Computed values

amorphous SiO2 with 4.1 × 10¹⁴ F atoms/cm², reaction MoCl5 → MoCl4* + Cl*, lateral cell area 1.45 nm², under 10 Pa of gas by transition-state theory on HSE06-D3(BJ)//r2SCAN+rVV10 (remark: r2SCAN+rVV10 missed its lab check on sticking probabilities; one patch of a glass that a learned potential made; the slab has a lower form; with estimated vibrations) => log10 of the forward rate constant from the adsorbed state (s⁻¹) at 250 °C -15.4
clean Ru(0001), reaction [C5H14NSi]* + Ru(dmpd)2 → dmpd* + [C5H14NSi]Ru(dmpd)* (Ru(dmpd)2 = bis(2,4-dimethylpentadienyl)ruthenium) at a full inhibitor layer of (dimethylamino)trimethylsilane (bound by SiMe3(NMe2) → SiC5H14N* + ½ H2; 1.9 per nm²), lateral cell area 1.57 nm², under 10 Pa of gas by transition-state theory on optB88-vdW//r2SCAN+rVV10 (remark: not checked against measurements; from a constrained structure, not a true saddle; with estimated vibrations) => log10 of the forward rate constant from the adsorbed state (s⁻¹) at 250 °C -17.9
clean W(110), reaction HfCp(NMe2)3 → Hf(C5H5)(NMe2)2* + NMe2* (HfCp(NMe2)3 = (cyclopentadienyl)tris(dimethylamido)hafnium) at a full inhibitor layer of iodoethane (bound by EtI → C2H4* + I* + ½ H2; 2.7 per nm²), lateral cell area 1.48 nm², under 10 Pa of gas by transition-state theory on rev-vdW-DF2//r2SCAN+rVV10 (remark: not checked against measurements; the inhibitors move aside, over an unknown barrier; with estimated vibrations) => log10 of the forward rate constant from the adsorbed state (s⁻¹) at 250 °C -12.3
amorphous Al2O3 with 7.2 OH per nm², reaction O-H* + Hf(NMe2)4 → O-Hf(NMe2)3* + HNMe2 (Hf(NMe2)4 = tetrakis(dimethylamido)hafnium) at a full inhibitor layer of ethanol (bound by EtOH + OH* → C2H5O* + H2O; 5.4 per nm²), 1.11 nm² cell, gas at 10 Pa by transition-state theory on HSE06-D3(BJ)//r2SCAN+rVV10 (remark: not checked against measurements; a surface atom is drawn up, over an unknown barrier; from a constrained structure, not a true saddle; one patch of a glass that a learned potential made; the slab has a lower form; the top may be a constrained point on the way into the layer; with estimated vibrations) => log10 of the forward rate constant from the adsorbed state (s⁻¹) at 250 °C -5.0
amorphous HfO2 with 6.7 OH per nm², reaction O-[C3H9Si]* + HfCp(NMe2)3 → O-Hf(C5H5)(NMe2)2* + [C3H9Si]NMe2 (HfCp(NMe2)3 = (cyclopentadienyl)tris(dimethylamido)hafnium) at a full inhibitor layer of (dimethylamino)trimethylsilane (bound by SiMe3(NMe2) + H* → SiC3H9* + C2H7N; 2.5 per nm²), less one molecule per cell,, 1.19 nm² cell, gas at 10 Pa by transition-state theory on HSE06-D3(BJ)//r2SCAN+rVV10 (remark: not checked against measurements; from a constrained structure, not a true saddle; one patch of a glass that a learned potential made; the true top may be higher; with estimated vibrations) => log10 of the forward rate constant from the adsorbed state (s⁻¹) at 250 °C -9.3
amorphous Si3N4 surface with 4.3 NH2 nm⁻² and 4.3 NH nm⁻², reaction N-H* + HfCl4 → N-HfCl3* + HCl at a full inhibitor layer of butyltrihydroxysilane (bound by Si(nBu)(OH)3 + NH2* → SiC4H11O3* + NH3; 3.4 per nm²), lateral cell area 1.16 nm², under 10 Pa of gas by transition-state theory on HSE06-D3(BJ)//r2SCAN+rVV10 (remark: not checked against measurements; an unconfirmed saddle; its edge-sharing tetrahedra may be unusually reactive; one patch of a glass that a learned potential made; the slab has a lower form; with estimated vibrations) => log10 of the forward rate constant from the adsorbed state (s⁻¹) at 250 °C -8.9